| Crystal | System | Theory | Remark | Result |
|---|---|---|---|---|
| melt-quenched amorphous InGaZnO₄ (quench rate 270 K/ps) | O atom (neighbours Ga at 1.96 Å (which has 4 O), Zn at 2.04 Å (4 O), Zn at 2.05 Å (4 O), In at 2.12 Å (5 O); 2.32 Å from the defect) at an O vacancy (charge +2; the missing O was bonded to 2 In and 1 Zn; nearest metals Zn at 2.0 Å, In at 2.5 Å, In at 2.6 Å, Zn at 2.8 Å and Zn at 3.0 Å), 1 eV broadening, energy scale calibrated to ZnO's measured peak | LAK with a full core hole on r2SCAN geometries | such values missed their lab check; a learned potential made the glass; includes a lasting rearrangement of the glass | O K-edge XANES onset energy at σ = 0.25 Mb 532.37 eV; O K-edge absorption centroid position in the 528–548 eV window 538.05 eV; position of the 1st of 2 absorption peaks at the O K edge 535.7 eV; energy of the 2nd of 2 maxima in the oxygen K-edge X-ray absorption spectrum 537.4 eV |
| amorphous indium gallium oxide with an atomic In:Ga ratio of 3:1 | O atom (neighbours In at 2.09 Å (which has 6 O), In at 2.12 Å (6 O), In at 2.18 Å (6 O), In at 2.31 Å (5 O)), defect-free, quenched sample 1, 1 eV broadening, energy scale calibrated to ZnO's measured peak | r2SCAN with a full core hole | such values missed their lab check; a learned potential made the glass | O K-edge XANES onset energy at σ = 0.25 Mb 531.99 eV; O K-edge absorption centroid position in the 528–548 eV window 538.35 eV; position of the 1st of 2 absorption peaks at the O K edge 533.8 eV; energy of the 2nd of 2 maxima in the oxygen K-edge X-ray absorption spectrum 538.6 eV |
| amorphous indium zinc oxide with an atomic In:Zn ratio of 1:1 | O atom (neighbours Zn at 1.85 Å (which has 3 O), In at 2.09 Å (5 O), Zn at 2.10 Å (4 O), Zn at 2.22 Å (4 O); 2.76 Å from the defect) at an O vacancy (charge 0; the missing O was bonded to 2 In and 3 Zn; nearest metals Zn at 1.7 Å, In at 2.0 Å, Zn at 2.2 Å, Zn at 2.6 Å and In at 2.6 Å), 1 eV broadening, energy scale calibrated to ZnO's measured peak | r2SCAN with a full core hole | such values missed their lab check; a learned potential made the glass | O K-edge XANES onset energy at σ = 0.25 Mb 531.55 eV; O K-edge absorption centroid position in the 528–548 eV window 538.41 eV; position of the 1st of 3 absorption peaks at the O K edge 533.7 eV; energy of the 2nd of 3 maxima in the oxygen K-edge X-ray absorption spectrum 537.2 eV; O K-edge XAS peak energy E_peak (3rd of 3) 546.5 eV |
| amorphous InGaZnO_x (In/Ga/Zn molar ratio 1/3/2) | O atom (of a hydroxyl; neighbours Ga at 1.99 Å (which has 5 O), Ga at 2.00 Å (4 O), In at 2.44 Å (6 O); H at 0.970 Å; 0.97 Å from the defect) at interstitial H (charge +1; as a hydroxyl; nearest metals Ga at 2.5 Å, Ga at 2.6 Å, In at 2.9 Å, In at 3.3 Å and Zn at 3.5 Å), 1 eV broadening, energy scale calibrated to ZnO's measured peak | r2SCAN with half a core hole | such values missed their lab check; a learned potential made the glass | O K-edge XANES onset energy at σ = 0.25 Mb 534.23 eV; O K-edge absorption centroid position in the 528–548 eV window 540.12 eV; position of the 1st of 2 absorption peaks at the O K edge 537.1 eV; energy of the 2nd of 2 maxima in the oxygen K-edge X-ray absorption spectrum 545.9 eV |
| amorphous In-Ga-Zn oxide (In:Ga:Zn = 5:1:6) | O atom (neighbours Ga at 1.85 Å (which has 4 O), Zn at 2.03 Å (4 O), In at 2.12 Å (5 O); 3.22 Å from the defect) at an O vacancy (charge 0; the missing O was bonded to 3 In; nearest metals In at 1.3 Å, In at 2.2 Å, In at 3.0 Å, Zn at 3.3 Å and In at 3.3 Å), 1 eV broadening, energy scale calibrated to ZnO's measured peak | LAK with a full core hole on r2SCAN geometries | such values missed their lab check; a learned potential made the glass; includes a lasting rearrangement of the glass | O K-edge XANES onset energy at σ = 0.25 Mb 531.72 eV; O K-edge absorption centroid position in the 528–548 eV window 538.12 eV; position of the 1st of 4 absorption peaks at the O K edge 533.6 eV; energy of the 2nd of 4 maxima in the oxygen K-edge X-ray absorption spectrum 537.3 eV; O K-edge XAS peak energy E_peak (3rd of 4) 539.5 eV; O K-edge XANES peak energy (peak 4 of 4) 544.2 eV |